Measurements on unstrained CuInSe2 (chalcopyrite, I-42d) find a = 5.782 Å and a density of 5.77 g/cm³. At the DFT (PBEsol) level, chalcopyrite copper indium diselenide (I-42d) (+0.5% biaxial strain parallel to (001)) shows a lattice constant a of 5.796 Å, a lattice constant c of 11.53 Å, a density of 5.767 g/cm³, a mean distance to the nearest neighbour of 2.454 Å, a shortest distance from Cu to its first shell of neighbours of 2.399 Å and a longest distance from Cu to its first shell of neighbours of 2.399 Å.